Relaxed structures from a DFT study of interstitial Ru inside the layer in free-standing monolayer 2H-WS2

They can include metastable forms and reference structures, such as a clean host or a free molecule. Learned potentials proposed many of the starting structures, and made any amorphous part.

A slab (RuS72W36, charge +1, net moment 1 μB), relaxed in HSE06:
109
Lattice="18.9535 0 0 -9.4768 16.4142 0 0 0 19" pbc="T T F"
S 0.03 2.163 7.73
S -7.587 15.357 7.725
S 7.622 15.342 7.822
S 3.179 1.835 8.042
S 6.328 1.832 8.025
S 9.473 1.825 8.022
S 12.617 1.825 8.012
S 15.767 1.832 8.005
S -1.598 4.613 8.001
S 1.608 4.614 8.017
S 4.75 4.564 8.025
S 7.897 4.559 8.023
S 11.047 4.559 8.013
S 14.2 4.568 7.998
S -3.16 7.313 7.999
S 0.006 7.316 8.008
S 3.166 7.31 8.021
S 6.318 7.291 8.023
S 9.472 7.287 8.013
S 12.631 7.293 8.004
S -4.723 10.021 7.999
S -1.57 10.036 8.01
S 1.581 10.035 8.02
S 4.728 10.021 8.022
S 7.889 10.014 8.013
S 11.056 10.013 7.998
S -6.28 12.724 8.001
S 6.282 12.721 8.02
S 9.47 12.739 8.006
S -3.137 12.76 8.007
S 0.005 12.765 8.02
S 3.146 12.759 8.022
S -4.676 15.499 8.017
S -1.563 15.501 8.021
S 1.565 15.498 8.021
S 4.681 15.494 8.02
W 0.023 0.01 8.432
W -1.594 2.775 9.541
W -7.869 13.647 9.541
W 6.346 0.003 9.581
W 9.478 0.002 9.584
W 12.61 0.002 9.579
W 15.741 0.002 9.565
W 4.751 2.743 9.588
W 7.902 2.739 9.585
W 11.051 2.741 9.577
W 14.202 2.746 9.559
W 1.583 2.791 9.571
W 0.002 5.5 9.564
W 3.175 5.494 9.582
W 6.323 5.473 9.585
W 9.477 5.471 9.577
W 12.629 5.474 9.565
W 15.778 5.495 9.555
W -4.739 8.206 9.561
W -1.579 8.215 9.567
W 1.58 8.216 9.579
W 4.741 8.207 9.584
W 7.899 8.2 9.577
W 11.055 8.2 9.565
W -3.152 10.938 9.567
W 0.002 10.943 9.579
W 3.155 10.939 9.585
W 6.307 10.919 9.579
W 9.479 10.926 9.56
W 12.648 10.916 9.555
W 7.872 13.631 9.565
W -4.712 13.665 9.564
W -1.571 13.674 9.579
W 1.574 13.676 9.585
W 4.719 13.667 9.58
W -6.268 16.388 9.571
Ru 0.055 0.028 10.652
S 3.159 1.823 11.12
S 6.327 1.826 11.146
S 9.48 1.828 11.143
S 12.633 1.834 11.132
S 15.788 1.84 11.099
S -1.607 4.595 11.106
S 1.595 4.606 11.131
S 4.746 4.566 11.146
S 7.904 4.563 11.143
S 11.058 4.564 11.134
S 14.21 4.567 11.12
S -3.164 7.304 11.123
S -0.005 7.307 11.134
S 3.161 7.309 11.144
S 6.324 7.296 11.143
S 9.482 7.294 11.134
S 12.636 7.295 11.124
S -4.733 10.021 11.123
S -1.581 10.03 11.133
S 1.575 10.032 11.143
S 4.733 10.024 11.146
S 7.905 10.023 11.132
S 11.061 10.022 11.121
S -6.3 12.724 11.106
S 6.302 12.732 11.133
S -3.15 12.755 11.134
S -0.001 12.762 11.143
S 3.151 12.762 11.146
S 9.489 12.754 11.1
S -4.689 15.492 11.13
S -1.566 15.497 11.144
S 1.571 15.501 11.146
S 4.701 15.506 11.132
S -0.022 2.142 11.272
S -7.629 15.322 11.275
S 7.676 15.375 11.257

A slab (RuS72W36, charge +1, net moment 3 μB), relaxed in HSE06:
109
Lattice="18.9535 0 0 -9.4768 16.4142 0 0 0 19" pbc="T T F"
S 0.001 2.187 7.786
S -7.582 15.32 7.786
S 7.583 15.32 7.786
S 3.18 1.835 8
S 6.335 1.831 7.997
S 9.478 1.828 8.002
S 12.62 1.831 7.997
S 15.775 1.835 8
S -1.608 4.639 7.992
S 1.61 4.639 7.992
S 4.754 4.57 7.997
S 7.903 4.562 8.003
S 11.052 4.562 8.003
S 14.202 4.57 7.997
S -3.164 7.317 7.998
S 0.001 7.325 7.995
S 3.166 7.317 7.998
S 6.322 7.293 8.002
S 9.478 7.289 8.003
S 12.633 7.293 8.002
S -4.722 10.015 7.998
S -1.574 10.034 8
S 1.575 10.034 8
S 4.724 10.015 7.998
S 7.897 10.013 7.997
S 11.059 10.013 7.997
S -6.263 12.701 7.992
S 6.265 12.702 7.992
S 9.478 12.743 8
S -3.132 12.751 7.995
S 0.001 12.761 8
S 3.134 12.751 7.995
S -4.654 15.488 7.992
S -1.557 15.497 7.998
S 1.559 15.497 7.998
S 4.656 15.488 7.992
W 0.001 0 8.391
W -1.591 2.809 9.535
W 1.593 2.809 9.535
W -7.839 13.631 9.535
W 7.841 13.631 9.535
W -6.247 16.389 9.535
W 6.249 16.389 9.535
W 6.357 0.002 9.557
W 9.478 0.002 9.563
W 12.599 0.002 9.557
W 4.751 2.742 9.553
W 7.903 2.741 9.562
W 11.052 2.741 9.562
W 14.204 2.742 9.553
W -3.179 5.503 9.557
W 0.001 5.514 9.552
W 3.181 5.503 9.557
W 6.326 5.473 9.562
W 9.478 5.471 9.564
W 12.63 5.473 9.562
W -4.739 8.206 9.563
W -1.579 8.219 9.562
W 1.581 8.219 9.562
W 4.741 8.206 9.563
W 7.9 8.2 9.562
W 11.055 8.2 9.562
W -6.3 10.909 9.557
W -3.148 10.936 9.562
W 0.001 10.943 9.564
W 3.15 10.936 9.562
W 6.302 10.909 9.557
W 9.478 10.929 9.553
W -4.701 13.657 9.552
W -1.568 13.673 9.562
W 1.57 13.673 9.562
W 4.702 13.657 9.552
Ru 0.001 0 10.639
S 3.16 1.824 11.084
S 6.325 1.829 11.118
S 9.478 1.828 11.123
S 12.63 1.829 11.118
S 15.795 1.824 11.084
S -1.603 4.616 11.105
S 1.604 4.616 11.105
S 4.747 4.562 11.118
S 7.901 4.561 11.124
S 11.054 4.561 11.124
S 14.208 4.562 11.118
S -3.163 7.31 11.125
S 0.001 7.315 11.124
S 3.164 7.31 11.125
S 6.322 7.293 11.123
S 9.478 7.292 11.124
S 12.633 7.293 11.123
S -4.727 10.019 11.125
S -1.575 10.033 11.126
S 1.577 10.033 11.126
S 4.728 10.019 11.125
S 7.9 10.023 11.118
S 11.056 10.023 11.118
S -6.28 12.718 11.105
S 6.282 12.718 11.105
S -3.141 12.757 11.124
S 0.001 12.763 11.126
S 3.143 12.757 11.124
S 9.478 12.766 11.084
S -4.677 15.495 11.105
S -1.563 15.499 11.125
S 1.565 15.499 11.125
S 4.679 15.495 11.105
S 0.001 2.133 11.214
S -7.628 15.347 11.214
S 7.63 15.348 11.214

A slab (RuS72W36, net moment 2 μB), relaxed in HSE06:
109
Lattice="18.9535 0 0 -9.4768 16.4142 0 0 0 19" pbc="T T F"
S 0.001 2.122 7.75
S -7.638 15.353 7.75
S 7.64 15.353 7.751
S 6.326 1.829 7.94
S 9.477 1.827 7.939
S 12.629 1.829 7.94
S -1.598 4.605 7.944
S 1.6 4.605 7.945
S 4.747 4.563 7.94
S 7.901 4.561 7.94
S 11.054 4.561 7.94
S 14.207 4.563 7.94
S -3.161 7.309 7.934
S 0.001 7.312 7.933
S 3.163 7.309 7.935
S 6.322 7.293 7.94
S 9.477 7.292 7.941
S 12.633 7.294 7.939
S -4.728 10.021 7.934
S -1.575 10.033 7.934
S 1.577 10.033 7.934
S 4.729 10.021 7.935
S 7.899 10.022 7.941
S 11.056 10.022 7.941
S -6.288 12.727 7.945
S 6.289 12.727 7.946
S -3.144 12.758 7.934
S 0.001 12.763 7.934
S 3.145 12.758 7.934
S -4.689 15.496 7.945
S -1.565 15.498 7.934
S 1.567 15.498 7.934
S 4.69 15.496 7.945
S 3.17 1.829 7.96
S 15.785 1.829 7.96
S 9.477 12.755 7.961
W 0.001 0 8.59
W 6.348 0 9.497
W 9.477 0 9.496
W 12.607 0 9.497
W 4.747 2.74 9.502
W 7.902 2.739 9.499
W 11.053 2.739 9.499
W 14.207 2.74 9.501
W -1.588 2.788 9.503
W 1.589 2.788 9.504
W -3.173 5.497 9.496
W 0.001 5.503 9.497
W 3.174 5.496 9.497
W 6.323 5.473 9.5
W 9.477 5.471 9.5
W 12.631 5.473 9.499
W -4.738 8.207 9.496
W -1.579 8.216 9.495
W 1.58 8.216 9.496
W 4.739 8.207 9.497
W 7.899 8.202 9.5
W 11.056 8.202 9.499
W -6.302 10.917 9.497
W -3.15 10.938 9.496
W 0.001 10.943 9.495
W 3.152 10.938 9.496
W 6.304 10.918 9.498
W 9.478 10.933 9.503
W -7.856 13.645 9.505
W 7.857 13.645 9.505
W -4.71 13.663 9.498
W -1.571 13.674 9.496
W 1.572 13.674 9.496
W 4.712 13.662 9.498
W -6.268 16.396 9.504
W 6.269 16.396 9.504
Ru 0.001 0 10.825
S 3.164 1.826 11.045
S 15.79 1.827 11.044
S 9.478 12.761 11.046
S 6.327 1.826 11.058
S 9.477 1.825 11.057
S 12.628 1.826 11.058
S -1.602 4.612 11.053
S 1.603 4.612 11.054
S 4.746 4.565 11.059
S 7.9 4.561 11.059
S 11.055 4.561 11.058
S 14.209 4.565 11.058
S -3.161 7.31 11.057
S 0.001 7.314 11.059
S 3.162 7.31 11.058
S 6.319 7.294 11.058
S 9.478 7.292 11.059
S 12.636 7.294 11.057
S -4.726 10.021 11.058
S -1.575 10.033 11.057
S 1.576 10.033 11.057
S 4.727 10.021 11.059
S 7.896 10.022 11.059
S 11.059 10.022 11.059
S -6.283 12.72 11.054
S 6.284 12.72 11.055
S -3.141 12.757 11.059
S 0.001 12.762 11.057
S 3.143 12.757 11.06
S -4.68 15.496 11.054
S -1.564 15.497 11.058
S 1.566 15.497 11.058
S 4.681 15.496 11.055
S 0 2.166 11.249
S -7.6 15.331 11.249
S 7.602 15.332 11.25

A slab (RuS72W36), relaxed in HSE06:
109
Lattice="18.9535 0 0 -9.4768 16.4142 0 0 0 19" pbc="T T F"
S 7.674 15.377 7.745
S -0.007 2.084 7.752
S -7.668 15.366 7.754
S 3.162 1.823 7.938
S 6.32 1.828 7.905
S 9.477 1.828 7.9
S 12.632 1.83 7.905
S 15.789 1.829 7.937
S -1.597 4.594 7.917
S 1.594 4.592 7.915
S 4.744 4.558 7.905
S 7.899 4.56 7.901
S 11.054 4.561 7.902
S 14.208 4.56 7.906
S -3.162 7.306 7.897
S 0 7.307 7.896
S 3.162 7.305 7.894
S 6.322 7.293 7.899
S 9.477 7.293 7.902
S 12.632 7.293 7.902
S -4.73 10.022 7.897
S -1.577 10.032 7.893
S 1.577 10.032 7.892
S 4.732 10.024 7.894
S 7.902 10.026 7.905
S 11.054 10.026 7.907
S -6.295 12.734 7.919
S 6.298 12.738 7.913
S -3.148 12.76 7.897
S 0.001 12.763 7.892
S 3.149 12.761 7.894
S 9.48 12.762 7.939
S -4.701 15.498 7.918
S -1.568 15.499 7.895
S 1.569 15.5 7.894
S 4.702 15.5 7.914
W 0.006 -0.001 8.689
W 6.347 -0.001 9.462
W 9.477 0 9.456
W 12.608 0 9.46
W 4.745 2.739 9.471
W 7.9 2.739 9.461
W 11.052 2.739 9.461
W 14.206 2.741 9.472
W -1.588 2.785 9.488
W 1.582 2.783 9.486
W -3.174 5.496 9.463
W 0 5.501 9.465
W 3.172 5.495 9.46
W 6.322 5.472 9.46
W 9.476 5.471 9.461
W 12.631 5.473 9.462
W -4.738 8.207 9.458
W -1.579 8.216 9.456
W 1.58 8.216 9.454
W 4.739 8.207 9.455
W 7.898 8.203 9.461
W 11.055 8.202 9.462
W -6.303 10.917 9.464
W -3.15 10.938 9.457
W 0.001 10.942 9.453
W 3.152 10.939 9.454
W 6.305 10.92 9.459
W 9.477 10.934 9.472
W -7.855 13.647 9.491
W -4.71 13.662 9.468
W -1.571 13.673 9.456
W 1.573 13.674 9.454
W 4.713 13.664 9.463
W 7.859 13.653 9.484
W -6.272 16.392 9.49
W 6.274 16.396 9.484
Ru -9.466 16.41 10.913
S 3.166 1.829 11.022
S 6.329 1.826 11.023
S 9.476 1.824 11.018
S 12.623 1.826 11.023
S 15.784 1.828 11.023
S -1.605 4.62 11.025
S 1.605 4.618 11.023
S 4.745 4.568 11.022
S 7.899 4.561 11.02
S 11.052 4.561 11.021
S 14.207 4.568 11.025
S -3.161 7.312 11.02
S 0.001 7.318 11.021
S 3.162 7.312 11.017
S 6.317 7.295 11.017
S 9.476 7.292 11.02
S 12.635 7.295 11.019
S -4.723 10.019 11.021
S -1.573 10.033 11.016
S 1.577 10.033 11.014
S 4.726 10.021 11.017
S 7.893 10.02 11.023
S 11.059 10.019 11.025
S -6.276 12.712 11.028
S 6.28 12.717 11.022
S -3.137 12.754 11.023
S 0.002 12.761 11.015
S 3.141 12.756 11.019
S 9.475 12.757 11.023
S -4.671 15.494 11.026
S -1.562 15.496 11.019
S 1.564 15.496 11.018
S 4.675 15.495 11.022
S -0.002 2.184 11.246
S 7.587 15.325 11.243
S -7.575 15.316 11.255

A slab (RuS72W36, charge -1, net moment 1 μB), relaxed in r2SCAN+rVV10:
109
Lattice="19.0199 0 0 -9.5099 16.4717 0 0 0 19" pbc="T T F"
S 0 2.235 7.499
S 6.341 1.839 7.845
S 9.511 1.85 7.836
S 12.681 1.839 7.846
S -1.623 4.673 7.806
S 1.624 4.673 7.806
S 0.001 7.362 7.829
S 0.001 12.798 7.838
S -1.58 15.548 7.83
S 1.582 15.549 7.83
S 3.186 1.767 7.867
S 15.836 1.768 7.867
S 4.773 4.59 7.853
S 7.935 4.605 7.871
S 11.088 4.605 7.871
S 14.249 4.59 7.853
S -3.189 7.349 7.86
S 3.191 7.349 7.859
S 6.369 7.354 7.91
S 9.511 7.367 7.939
S 12.653 7.354 7.91
S -4.769 10.064 7.917
S -1.59 10.068 7.854
S 1.592 10.068 7.854
S 4.771 10.065 7.916
S -3.168 12.794 7.879
S 3.17 12.794 7.879
S -4.754 15.524 7.919
S 4.756 15.524 7.918
S 7.966 10.122 8.017
S 11.056 10.122 8.017
S -6.322 12.782 7.969
S 6.325 12.782 7.969
S -7.883 15.467 8.09
S 7.886 15.469 8.089
S 9.511 12.902 8.205
Ru 0.002 0.414 8.988
W -1.564 2.812 9.304
W 1.565 2.811 9.304
W 6.378 0.002 9.41
W 9.511 0.006 9.387
W 12.644 0.003 9.41
W 4.753 2.753 9.407
W 7.928 2.754 9.409
W 11.094 2.754 9.409
W 14.269 2.753 9.407
W -3.182 5.517 9.408
W 0.001 5.531 9.372
W 3.184 5.517 9.408
W 6.344 5.496 9.438
W 12.678 5.496 9.439
W -1.58 8.241 9.415
W 1.583 8.241 9.414
W -3.144 10.967 9.448
W 0.001 10.975 9.413
W 3.146 10.967 9.447
W -1.563 13.72 9.408
W 1.565 13.72 9.408
W 9.511 5.501 9.454
W -4.745 8.227 9.46
W 4.748 8.227 9.459
W 7.925 8.246 9.518
W 11.097 8.246 9.519
W -6.296 10.957 9.54
W 6.298 10.957 9.54
W -4.695 13.681 9.5
W 4.697 13.681 9.5
W -6.277 16.439 9.528
W 6.279 16.439 9.527
W 9.511 11.015 9.637
W -7.699 13.64 9.73
W 7.701 13.641 9.73
W 9.512 15.454 10.683
S 0.001 1.834 10.848
S -1.574 4.586 10.926
S 1.576 4.586 10.925
S 6.344 1.842 10.967
S 9.511 1.83 10.961
S 12.678 1.842 10.967
S 3.133 1.878 10.953
S 15.889 1.877 10.953
S 4.747 4.571 10.979
S 7.923 4.564 10.995
S 11.099 4.563 10.995
S 14.275 4.571 10.98
S -3.145 7.312 10.995
S 0.001 7.318 10.97
S 3.147 7.311 10.995
S 6.319 7.298 11.034
S 12.703 7.298 11.034
S -4.683 10.018 11.045
S 4.686 10.018 11.045
S -1.557 10.052 10.992
S 1.56 10.052 10.992
S -3.08 12.79 11.018
S 0.001 12.805 10.975
S 3.082 12.79 11.017
S -4.612 15.557 11.022
S -1.55 15.56 10.963
S 1.552 15.561 10.963
S 4.615 15.557 11.022
S 9.511 7.298 11.058
S 7.891 10.043 11.127
S 11.131 10.043 11.128
S -6.119 12.682 11.186
S 6.122 12.682 11.186
S 9.511 12.87 11.246
S -7.372 15.354 11.501
S 7.376 15.356 11.5

A slab (RuS72W36, charge -2), relaxed in r2SCAN+rVV10:
109
Lattice="19.0199 0 0 -9.5099 16.4717 0 0 0 19" pbc="T T F"
S 1.317 15.432 7.847
S 3.223 1.844 7.936
S 6.358 1.842 7.934
S 9.506 1.823 7.939
S 15.899 2.048 7.903
S 1.62 4.611 7.939
S 4.781 4.598 7.938
S 7.941 4.588 7.941
S 11.107 4.569 7.941
S -1.535 4.721 7.897
S 14.264 4.743 7.871
S 3.192 7.347 7.935
S 6.352 7.345 7.938
S 9.511 7.333 7.937
S -3.162 7.382 7.931
S 0.022 7.373 7.926
S 12.668 7.367 7.93
S -4.756 10.068 7.925
S -1.608 10.063 7.922
S 1.564 10.059 7.928
S 4.756 10.094 7.94
S 7.921 10.096 7.942
S 11.1 10.072 7.931
S -0.088 12.744 7.921
S -6.295 12.779 7.928
S -3.187 12.784 7.922
S 3.064 12.758 7.923
S 9.577 12.797 7.929
S 4.464 15.438 7.886
S -7.722 15.5 7.876
S -4.706 15.537 7.924
S -1.661 15.525 7.924
S 8.175 15.502 7.932
S 0.081 1.849 7.979
S 12.715 1.757 8.016
S 6.337 12.881 7.968
W 14.653 0.517 9.498
Ru 16.87 0.48 9.497
W 7.935 2.75 9.499
W 11.098 2.728 9.499
W 1.646 2.774 9.498
W 4.791 2.763 9.499
W -1.509 2.983 9.498
W 14.28 3.047 9.499
W 3.199 5.522 9.498
W 6.359 5.513 9.499
W 9.525 5.501 9.499
W -3.15 5.58 9.498
W 0.028 5.574 9.498
W 12.684 5.555 9.499
W -4.757 8.267 9.499
W -1.576 8.269 9.499
W 1.597 8.256 9.499
W 4.768 8.263 9.499
W 7.931 8.258 9.499
W 11.091 8.258 9.499
W -0.04 10.947 9.499
W -6.325 10.968 9.499
W -3.182 10.971 9.499
W 3.124 10.969 9.499
W 6.336 11.027 9.499
W 9.534 10.989 9.499
W -7.833 13.711 9.499
W -4.73 13.706 9.499
W -1.637 13.69 9.5
W 1.445 13.657 9.5
W 4.612 13.661 9.499
W 8.02 13.699 9.499
W 2.76 16.221 9.5
W -9.18 16.366 9.499
W -6.244 16.45 9.499
W -0.113 16.426 9.5
W -3.176 16.47 9.5
S 0.081 1.849 11.018
S 12.715 1.757 10.983
S 6.338 12.882 11.03
S 3.222 1.845 11.061
S 6.357 1.842 11.065
S 9.506 1.824 11.061
S 15.899 2.047 11.092
S 1.62 4.61 11.057
S 4.78 4.598 11.059
S 7.941 4.588 11.058
S 11.107 4.569 11.057
S -1.534 4.72 11.099
S 14.264 4.743 11.126
S 3.192 7.346 11.062
S 6.352 7.345 11.061
S 9.51 7.333 11.061
S -3.162 7.381 11.067
S 0.021 7.372 11.07
S 12.669 7.366 11.068
S -4.756 10.068 11.074
S -1.608 10.062 11.076
S 1.564 10.059 11.07
S 4.756 10.094 11.058
S 7.921 10.096 11.057
S 11.1 10.072 11.068
S -0.088 12.744 11.078
S -6.295 12.779 11.071
S -3.187 12.783 11.077
S 3.065 12.758 11.076
S 9.577 12.797 11.069
S 4.466 15.439 11.111
S -7.722 15.5 11.122
S -4.707 15.538 11.075
S -1.662 15.525 11.076
S 8.173 15.503 11.064
S 1.317 15.432 11.153

A slab (RuS72W36, charge -2, net moment 2 μB), relaxed in r2SCAN+rVV10:
109
Lattice="19.0199 0 0 -9.5099 16.4717 0 0 0 19" pbc="T T F"
S 1.322 15.413 7.84
S 3.216 1.842 7.938
S 6.36 1.837 7.934
S 9.52 1.809 7.945
S 15.884 2.088 7.907
S 1.623 4.605 7.939
S 4.785 4.59 7.94
S 7.952 4.576 7.943
S 11.123 4.569 7.947
S -1.533 4.731 7.899
S 14.273 4.788 7.865
S 3.194 7.336 7.936
S 6.357 7.332 7.938
S 9.514 7.328 7.939
S -3.16 7.403 7.93
S 0.025 7.371 7.93
S 12.665 7.387 7.93
S -4.76 10.082 7.925
S -1.606 10.067 7.925
S 1.569 10.055 7.929
S 4.757 10.075 7.941
S 7.926 10.084 7.941
S 11.093 10.083 7.932
S -0.091 12.741 7.925
S -6.307 12.786 7.928
S -3.195 12.786 7.921
S 3.074 12.751 7.924
S 9.556 12.806 7.931
S 4.483 15.433 7.915
S -7.745 15.501 7.875
S -4.719 15.539 7.927
S -1.666 15.521 7.926
S 8.131 15.517 7.935
S 0.063 1.847 7.983
S 12.76 1.751 8.014
S 6.328 12.846 7.957
Ru 16.838 0.494 9.499
W 14.597 0.595 9.499
W 7.941 2.738 9.5
W 11.116 2.722 9.5
W 1.641 2.773 9.5
W 4.789 2.755 9.5
W -1.528 2.995 9.499
W 14.281 3.112 9.5
W 3.201 5.514 9.5
W 6.367 5.502 9.5
W 9.535 5.495 9.5
W -3.143 5.605 9.5
W 0.039 5.568 9.5
W 12.698 5.581 9.5
W 4.771 8.247 9.5
W 7.933 8.25 9.5
W -4.763 8.285 9.5
W -1.573 8.274 9.5
W 1.601 8.251 9.5
W 11.087 8.268 9.5
W -0.036 10.945 9.5
W -6.332 10.978 9.5
W -3.184 10.978 9.5
W 3.133 10.96 9.5
W 6.34 11.004 9.5
W 9.526 10.995 9.5
W 1.449 13.65 9.5
W 4.641 13.623 9.5
W -7.849 13.715 9.5
W -4.741 13.708 9.5
W -1.647 13.69 9.5
W 7.982 13.69 9.5
W 2.744 16.207 9.5
W -9.204 16.356 9.5
W -0.105 16.4 9.5
W -6.262 16.451 9.5
W -3.182 16.469 9.5
S 0.062 1.847 11.017
S 12.76 1.751 10.986
S 6.328 12.846 11.043
S 3.215 1.842 11.061
S 6.36 1.837 11.066
S 9.52 1.809 11.055
S 15.884 2.088 11.092
S 1.622 4.604 11.061
S 4.785 4.59 11.06
S 7.952 4.576 11.057
S 11.123 4.569 11.053
S -1.533 4.731 11.1
S 14.273 4.788 11.135
S 3.194 7.336 11.064
S 6.357 7.332 11.062
S 9.514 7.328 11.061
S -3.16 7.403 11.069
S 0.025 7.371 11.07
S 12.665 7.387 11.07
S -4.76 10.081 11.075
S -1.606 10.067 11.076
S 1.569 10.055 11.071
S 4.757 10.076 11.059
S 7.926 10.084 11.059
S 11.093 10.083 11.068
S -0.091 12.741 11.075
S -6.308 12.786 11.072
S -3.195 12.786 11.079
S 3.074 12.751 11.076
S 9.556 12.806 11.068
S 4.484 15.433 11.084
S -7.745 15.501 11.124
S -4.719 15.54 11.073
S -1.665 15.521 11.074
S 8.131 15.517 11.064
S 1.322 15.413 11.16

A slab (RuS72W36, net moment 2 μB), relaxed in r2SCAN+rVV10:
109
Lattice="19.0199 0 0 -9.5099 16.4717 0 0 0 19" pbc="T T F"
S 3.168 1.829 7.338
S 6.336 1.831 7.321
S 9.51 1.83 7.313
S 12.685 1.831 7.32
S 15.852 1.829 7.337
S -1.582 4.565 7.332
S 1.582 4.564 7.333
S 4.754 4.57 7.321
S 7.924 4.574 7.313
S 11.096 4.575 7.312
S 14.266 4.571 7.32
S -3.169 7.319 7.313
S 0 7.313 7.318
S 3.169 7.318 7.313
S 6.34 7.32 7.312
S 9.51 7.321 7.312
S 12.679 7.32 7.312
S -4.756 10.067 7.313
S -1.585 10.066 7.312
S 1.586 10.065 7.312
S 4.756 10.067 7.313
S 7.928 10.068 7.32
S 11.091 10.069 7.32
S -6.347 12.818 7.332
S -3.175 12.815 7.318
S 0 12.811 7.312
S 3.176 12.815 7.318
S 6.347 12.818 7.332
S 9.51 12.813 7.337
S -4.765 15.559 7.333
S -1.586 15.556 7.313
S 1.587 15.556 7.313
S 4.766 15.559 7.332
S 0.001 1.796 7.391
S -7.953 15.573 7.39
S 7.953 15.572 7.39
W 3.181 0.017 8.913
W 6.346 0 8.882
W 9.51 -0.001 8.875
W 12.675 0 8.882
W 15.839 0.017 8.912
W 1.606 2.745 8.913
W 4.759 2.747 8.894
W 7.927 2.746 8.877
W 11.094 2.746 8.877
W 14.262 2.747 8.893
W 17.415 2.746 8.912
W -3.174 5.495 8.881
W 0 5.491 8.892
W 3.173 5.494 8.882
W 6.342 5.491 8.877
W 9.51 5.49 8.874
W 12.678 5.491 8.877
W -4.755 8.236 8.874
W -1.585 8.236 8.876
W 1.585 8.236 8.876
W 4.755 8.235 8.875
W 7.925 8.233 8.877
W 11.095 8.233 8.877
W -6.338 10.975 8.882
W -3.169 10.98 8.876
W 0 10.981 8.874
W 3.169 10.98 8.876
W 6.338 10.975 8.882
W 9.51 10.976 8.893
W -4.754 13.726 8.892
W -1.584 13.726 8.876
W 1.584 13.726 8.876
W 4.755 13.726 8.892
W 7.934 13.708 8.912
W 11.086 13.707 8.912
W 0 -0.001 8.973
S 6.351 1.831 10.447
S 9.511 1.829 10.438
S 12.67 1.831 10.446
S 4.762 4.583 10.447
S 7.928 4.576 10.439
S 11.093 4.577 10.438
S 14.259 4.584 10.446
S -3.172 7.327 10.44
S 0 7.328 10.443
S 3.172 7.326 10.44
S 6.34 7.32 10.438
S 9.51 7.318 10.438
S 12.68 7.321 10.438
S -4.751 10.061 10.44
S -1.583 10.067 10.438
S 1.584 10.067 10.438
S 4.75 10.061 10.44
S 7.921 10.056 10.446
S 11.099 10.056 10.446
S -3.163 12.807 10.443
S 0 12.809 10.438
S 3.164 12.807 10.443
S -1.578 15.555 10.44
S 1.579 15.555 10.44
S 3.186 1.839 10.478
S 15.835 1.839 10.477
S -0.001 1.948 10.55
S -1.597 4.596 10.455
S 1.596 4.595 10.456
S -6.328 12.79 10.455
S 6.328 12.79 10.455
S 9.51 12.793 10.476
S -7.823 15.496 10.548
S 7.823 15.497 10.548
S -4.731 15.556 10.456
S 4.732 15.556 10.455
Ru 0 -0.001 11.688

A slab (RuS72W36, net moment 2 μB), relaxed in HSE06:
109
Lattice="18.9535 0 0 -9.4768 16.4142 0 0 0 19" pbc="T T F"
S 3.156 1.822 7.327
S 6.313 1.824 7.308
S 9.477 1.824 7.299
S 12.64 1.825 7.307
S 15.798 1.822 7.327
S -1.576 4.548 7.32
S 1.577 4.548 7.32
S 4.737 4.554 7.308
S 7.897 4.559 7.299
S 11.057 4.559 7.299
S 14.217 4.554 7.308
S -3.158 7.293 7.3
S 0 7.287 7.305
S 3.158 7.293 7.3
S 6.319 7.294 7.299
S 9.477 7.295 7.299
S 12.635 7.294 7.299
S -4.739 10.032 7.3
S -1.58 10.03 7.298
S 1.58 10.03 7.298
S 4.74 10.032 7.3
S 7.901 10.034 7.308
S 11.053 10.034 7.308
S -6.326 12.774 7.32
S -3.165 12.77 7.305
S 0 12.767 7.298
S 3.166 12.77 7.305
S 6.326 12.774 7.32
S 9.477 12.769 7.327
S -4.749 15.505 7.32
S -1.581 15.502 7.3
S 1.582 15.502 7.3
S 4.75 15.505 7.32
S 0 1.785 7.385
S -7.93 15.521 7.385
S 7.931 15.521 7.385
W 3.171 0.016 8.898
W 6.324 0 8.865
W 9.477 -0.001 8.856
W 12.63 0 8.864
W 15.782 0.016 8.897
W 1.6 2.737 8.898
W 4.743 2.738 8.876
W 7.899 2.736 8.859
W 11.055 2.736 8.859
W 14.211 2.738 8.876
W 17.354 2.737 8.898
W -3.162 5.475 8.865
W 0 5.471 8.875
W 3.162 5.475 8.865
W 6.32 5.472 8.859
W 9.477 5.471 8.856
W 12.634 5.472 8.859
W -4.738 8.207 8.857
W -1.579 8.208 8.858
W 1.58 8.208 8.858
W 4.739 8.207 8.856
W 7.898 8.205 8.859
W 11.056 8.205 8.859
W -6.315 10.937 8.865
W -3.158 10.942 8.858
W 0 10.942 8.855
W 3.158 10.942 8.858
W 6.316 10.937 8.865
W 9.477 10.938 8.876
W -4.738 13.678 8.875
W -1.578 13.678 8.858
W 1.579 13.678 8.858
W 4.738 13.678 8.874
W 7.906 13.659 8.898
W 11.048 13.659 8.898
W 0 0 8.975
S 6.329 1.825 10.424
S 9.477 1.823 10.416
S 12.624 1.825 10.424
S -1.591 4.581 10.435
S 1.591 4.581 10.435
S 4.745 4.568 10.424
S 7.9 4.56 10.416
S 11.054 4.56 10.416
S 14.209 4.568 10.424
S -3.16 7.301 10.418
S 0 7.303 10.42
S 3.161 7.301 10.418
S 6.318 7.295 10.416
S 9.477 7.292 10.416
S 12.636 7.295 10.416
S -4.733 10.026 10.418
S -1.578 10.031 10.415
S 1.578 10.031 10.415
S 4.734 10.026 10.418
S 7.893 10.02 10.424
S 11.061 10.02 10.424
S -6.305 12.745 10.435
S 6.305 12.745 10.435
S -3.151 12.762 10.421
S 0 12.764 10.415
S 3.152 12.762 10.42
S -4.713 15.501 10.435
S -1.573 15.5 10.418
S 1.573 15.5 10.418
S 4.714 15.501 10.435
S 3.177 1.833 10.456
S 15.777 1.833 10.456
S 0 1.942 10.524
S 9.477 12.746 10.456
S -7.794 15.443 10.524
S 7.795 15.443 10.523
Ru 0 -0.001 11.702
